Computed values

PBE+rVV10L run on monoclinic FeNbSe4 [Cm], -1% biaxial strain in the (100) plane (remark: doubtful: it includes the strain energy of another functional's geometry) finished: strain energy per atom = 6.484 meV per atom
MACE-MPA-0 (machine-learned potential) run on rhombohedral TaZrSi2 [R-3m], +2% biaxial strain in the (0001) plane, other dimensions held finished: strain energy per atom = 11.57 meV per atom, half-trace of the in-plane stress tensor (compression negative) = 5.030 GPa
GGA-PBE run on monoclinic Cd2HgZnSe4 [Cm], +1% biaxial strain in the (001) plane finished: strain energy per atom = 1.060 meV per atom, half-trace of the in-plane stress tensor (compression negative) = 0.593 GPa
PET-OMat-S (machine-learned potential) run on rhombohedral Li8SnO6 [R-3], +1% biaxial strain in the (10-10) plane finished: strain energy per atom = 1.082 meV per atom, half-trace of the in-plane stress tensor (compression negative) = 1.881 GPa
PET-OMAD-S+D3(BJ) (machine-learned potential) run on monoclinic ordered Ge0.5Si0.5O2 [P21/c], +1% uniaxial strain along [001] finished: strain energy per atom = 0.831 meV per atom, σ (uniaxial, tension positive) = 3.170 GPa
MACE-MPA-0 (machine-learned potential) run on tetragonal Ba3TaTi2O9 [P4/mmm], +1.5% uniaxial strain along [110] finished: strain energy per atom = 2.260 meV per atom, σ (uniaxial, tension positive) = 3.522 GPa
EAM (force field) run on Au2Pb [Fd-3m], +2.4% biaxial strain in the (110) plane finished: strain energy per atom = 8.246 meV per atom, half-trace of the in-plane stress tensor (compression negative) = 2.556 GPa
GGA-PBEsol run on orthorhombic Sn3S2Se [Immm], -1% biaxial strain in the (100) plane finished: strain energy per atom = 1.921 meV per atom, half-trace of the in-plane stress tensor (compression negative) = -1.127 GPa
GFN1-xTB (tight binding) run on TiSe2, atomically thin sheet, +1.2% biaxial strain in its plane finished: strain energy per atom = 1.316 meV per atom, mean in-plane 2D stress (positive = tensile) = 0.453 N/m
MACE-MPA-0+D3(BJ) (machine-learned potential) run on WSTe [P-6m2], +3.6% uniaxial strain along [11-20], other dimensions held finished: strain energy per atom = 12.04 meV per atom, σ (uniaxial, tension positive) = 4.944 GPa
PET-OMat-S (machine-learned potential) run on Ta3Mo2CrN6 [C2/m], -0.75% biaxial strain in the (001) plane finished: strain energy per atom = 1.879 meV per atom, half-trace of the in-plane stress tensor (compression negative) = -3.988 GPa
GGA-PBEsol run on CuPt-ordered InAs0.5Sb0.5, +0.75% biaxial strain in the (10-10) plane finished: strain energy per atom = 0.917 meV per atom, half-trace of the in-plane stress tensor (compression negative) = 0.637 GPa
PET-OMat-S (machine-learned potential) run on tetragonal TiVO4 [P-421m], -1% uniaxial strain along [110] finished: strain energy per atom = 1.203 meV per atom, σ (uniaxial, tension positive) = -3.723 GPa
PET-OMat-S (machine-learned potential) run on cubic Li2RhGa [F-43m], -1.5% biaxial strain in the (001) plane finished: strain energy per atom = 1.401 meV per atom, half-trace of the in-plane stress tensor (compression negative) = -1.080 GPa
PET-MAD-S 1.6 (machine-learned potential) run on YSc2GaN4 [P4/mmm], +1.5% biaxial strain in the (001) plane finished: strain energy per atom = 5.122 meV per atom, half-trace of the in-plane stress tensor (compression negative) = 4.427 GPa
GGA-PBE run on monoclinic Ga2Al2SiO8 [C2/m], +0.8% biaxial strain in the (001) plane finished: strain energy per atom = 1.229 meV per atom, half-trace of the in-plane stress tensor (compression negative) = 2.721 GPa